DFT results

Formula & Symmetry & Case & Theory & Remark & Phonon frequency (below which 50% of the heat is carried) [THz] & Phonon mean free path (below which 50% of the heat is carried) [nm] \\
\hline
4H-SiC & P63mc & Fe on Si's site, 4H polytype, hexagonal (h) Si site, charge -1, 5 unpaired electrons, no free-carrier scattering, 1e20 defects/cm³, 300 K, relaxation-time approximation & HSE06 (partly with r2SCAN force constants) + T-matrix and Boltzmann transport & the same calculation in r2SCAN missed its lab check on dopants that give free carriers; the defect's scattering is probably a little low; leaves out scattering by the defect's spin or reorientation & 3.0 & 1400 \\